Computed values

According to r2SCAN+rVV10 with independent particles and HSE06's gap, where absorption reaches 1 per μm, K5As2O4(N3)3 in #1 (gap: HSE06, wavelength: 589, thickness: 500) (remark: by direct transitions alone, 0.07 eV above the indirect gap) has a photon energy at which the absorption coefficient reaches 1 μm⁻¹ of 5.16 eV.
At the r²SCAN level, Ba3In2Sn2 in P42/mnm shows a formation enthalpy of -0.70 eV atom⁻¹.
At the r2SCAN+rVV10 level, BiXeBr3 in #214 shows an average volume per atom of 39.3 A^3/atom.
At the r²SCAN level, SrBe9O10 in #146 shows a magnetic moment of 0.00 Bohr magnetons per atom.